wurtzite GaN (space group P63mc), Fe on Ga's site next to interstitial Be, charge +2, spin 5/2, about Cs symmetry, nucleus: Ga with 4 N at 1.93 to 1.95 Å, 3.2 Å from the atom with the most spin by PBEsol on HSE06 geometries (remark: the isotropic part lacks core polarization) => ⁶⁹Ga isotropic hyperfine coupling 10.5 MHz, axial hyperfine coupling constant b of ⁶⁹Ga (with A∥ = a + 2b) 1.61 MHz